First-principles data

According to LAK, ZrTiO4 in I-4m2 (remark: doubtful: it includes the strain energy of another functional's geometry) has a heat of formation of -3.6 eV per atom. Measurements on ZrTiO4 (Pbcn) find a formation enthalpy of -2024.1 kJ/mol (298 K).